Calculated properties

Calculations on the reaction Pt(MeCp)(CH3)3* + H* → Pt(MeCp)(CH3)2* + CH4* on Pt(111) with r2SCAN+rVV10//rev-vdW-DF2 (remark: the same calculation in rev-vdW-DF2 missed its lab check) yield an E_TS − E_IS, with the reactants adsorbed separately as the initial state of 1.31 eV.